Simulation summary

C2 Nb2 Zr1 (R-3m, No. 166) / r2SCAN / square root of the Fermi-surface average of v_F² 5.63 10⁵ m/s / ħω_p,a 3.79 eV / plasma frequency along the b axis 3.79 eV / c-axis plasma frequency 3.40 eV
HoNiCu4 (P-6m2), (11-20) surface, no spin / r2SCAN / surface energy σ 1.72 J/m^2